Computed values

| Crystal | Space group | System | Functional | Remark | Result | lab value |
|---|---|---|---|---|---|---|
| ZnNiPtMg | I-4m2 | - | HSE12 | - | density of states within about 0.2 eV of the Fermi level 0.199 states/eV per atom; mean Fermi velocity 11.48 10⁵ m/s | - |
| Al2ZnSe4 | P-42m | - | rSCAN | - | calculated smallest direct gap 2.646 eV | Al2ZnSe4 (I-4): band gap 3.5 eV (single crystal, 298 K) |
| SnPbSSe | P2_1/m | - | r2SCAN | - | energy of formation -0.5 eV/atom | - |
| Nb2Ta2CN3 | Pm | - | r2SCAN | - | phonon-limited resistivity at 300 K 24 μΩ cm | - |
| AgInSTe | I212121 | - | r2SCAN | without LO-TO splitting | top optical phonon 290 cm-1 | - |
| AgMgP | P4/nmm | - | PBEsol | - | elastic constant C44 39.23 GPa; Poisson's ratio (Hill average) 0.319; longitudinal speed of sound in a polycrystal 5.104 km/s; transverse speed of sound in a polycrystal 2.632 km/s; elastic Debye temperature 339.2 K | - |
| InB3Sb2As2 | R3m | - | HSEsol | - | volume 19 Å³/atom | - |
| CoCu | Amm2 | - | PBEsol | - | elastic Debye temperature 416.1 K | - |
| Ti2WC3 | Cm | - | optB88-vdW | doubtful: it includes the strain energy of another functional's geometry | energy of formation -0.3 eV/atom | - |
| LuAg2GaS4 | I-4 | - | r2SCAN | - | calculated band gap 2.1 eV | - |
| MgGeN2 | P3m1 | -2% [0001] uniaxial strain | r2SCAN | - | energy relative to the unstrained cell 4.234 meV/atom; uniaxial stress, positive in tension -5.419 GPa | - |
| SeO2 | Fdd2 | - | SOGGA | - | lowest optical phonon at the zone centre (negative if imaginary) 60.70 cm⁻¹ | - |